* interstitial H near the interface of amorphous HfO2 on amorphous In2O3, 0.9 Å into the amorphous HfO2 from interface 2, bonded to 1 O at charge +1, bonded to 2 In at charge -1, Fermi level at the VBM of amorphous In2O3, against H2 molecules: HISS (remark: one site in one model; not checked against measurements) formation energy of the defect with charge q = -1 4.92 eV
* O vacancy near the (0001)-oriented 4H-SiC/Al2O3 interface, 3.1 Å into the amorphous Al2O3 from interface 2, the C face, (000-1), of 4H-SiC against Al2O3, at a site bonded to 3 Al, Fermi level at the VBM of 4H-SiC, against O2 molecules: r2SCAN meta-GGA (remark: one site in one model; a nearby site is lower; a lower state of another sort isn't counted; not checked against measurements) formation energy of the defect with charge q = 0 5.78 eV